normal Al–O bond near the Al₂O₃/InAs interface on the In-terminated (001) face, 2.4 Å into the amorphous Al2O3 from interface 1, the upper cation-terminated (001) face of InAs against Al2O3, total charge 0, reaction: among the atoms of Al-O + H2, a step that breaks O-Al, O-Al, Al-O, Al-O, Al-O, Al-O and H-H and forms In-H, Al-O, Al-O, O-Al and O-H; HISS (remark: one path at one site in one model; a more direct path may be much lower; an end point may not be fully relaxed; HSE06 and r2SCAN have different tops; not checked against measurements); apparent activation energy relative to the separated neutral site and gas-phase H₂: 1.11 eV
O vacancy near the amorphous La₂O₃/amorphous HfO₂ interface, 0.5 Å into the amorphous HfO2 from interface 1, total charge 0, reaction: the O vacancy + H2 → 2 H on its cations; RPBE (remark: one path at one site in one model; may include a change elsewhere in the stack; a lower spin state wasn't relaxed; not checked against measurements); apparent activation energy relative to the separated neutral site and gas-phase H₂: 2.09 eV
a regular As-As bond near the interface of Al2O3 on As-terminated GaAs(001), 1.5 Å into the GaAs from interface 2, the lower As-terminated (001) face of GaAs against Al2O3, total charge 0, reaction: among the atoms of As-As + H2, a step that breaks As-As, As-H, As-H, O-Al and Al-H and forms As-H, As-H and As-H; r2SCAN (remark: one path at one site in one model; a more direct path may be much lower; more than one step, with one saddle converged; r2SCAN's zero-point terms may not suit the hybrids; not checked against measurements); apparent activation energy relative to the separated neutral site and gas-phase H₂: 1.03 eV
O monovacancy close to the am-SiO₂/beta-Ga₂O₃(-201) heterointerface, 1.7 Å into the β-Ga2O3 from interface 1, total charge 0, reaction: the O vacancy + H2 → 2 H on its cations; r2SCAN+rVV10 (remark: one path at one site in one model; not checked against measurements); apparent activation energy relative to the separated neutral site and gas-phase H₂: 2.02 eV; final-state energy on the reaction path, measured from the unreacted neutral site and isolated H₂: 0.08 eV
O vacancy close to the SiO₂/Si₀.₅Ge₀.₅(001) interface, with unstrained Si₀.₅Ge₀.₅, 0.1 Å into the Si0.5Ge0.5 from interface 1, total charge 0, reaction: Si-Si + H2 → Si-H + H-Si; HISS (remark: one path at one site in one model; not checked against measurements); apparent activation energy relative to the separated neutral site and gas-phase H₂: 2.42 eV; final-state energy on the reaction path, measured from the unreacted neutral site and isolated H₂: 0.41 eV
O vacancy close to the SiO₂/Si₀.₂₅Ge₀.₇₅(001) interface, with unstrained Si₀.₂₅Ge₀.₇₅, 1.4 Å into the amorphous SiO2 from interface 1, total charge 0, reaction: Si-Si + H2 → Si-H + H-Si; HISS (remark: one path at one site in one model; not checked against measurements); apparent activation energy relative to the separated neutral site and gas-phase H₂: 2.88 eV